DFT results

crystal  space group  theory  volume [Å3/atom]
Sc$_6$SbSe$_3$  P2$_1$/m, no. 11  DFT-r2SCAN  22.4